| crystal | symmetry | method | result |
|---|---|---|---|
| RuNi | No. 166 | GGA-PBE | unit-cell parameter a 2.619 angstrom; c lattice constant 12.62 angstrom; density 10.61 g/cc; mean nearest-neighbor separation 2.591 angstrom; shortest Ru–neighbor distance in the first coordination shell 2.591 angstrom; longest Ru bond length in the first coordination shell 2.619 angstrom |
| Ba3ZnP2S | P4/mmm | GGA-PBEsol | computed minimum direct band gap 0.675 eV |